Simulation summary

| formula | symmetry | functional | free-carrier plasma frequency [eV] | rms electron group velocity at E$_{F}$ [×10⁵ m/s] | ρ·λ [×10⁻¹⁶ Ω m²] | lowest plasma frequency ω$_{p}$ [eV] | highest plasma frequency ω$_{p}$ in any direction [eV] | ρλ product along the best axis [×10⁻¹⁶ Ω m²] |
|---|---|---|---|---|---|---|---|---|
| Ag$_{2}$LaSi$_{2}$ | P4/nmm, tetragonal | r²SCAN | 4.02 | 6.03 | 19.6 | 3.37 | 4.31 | 17.0 |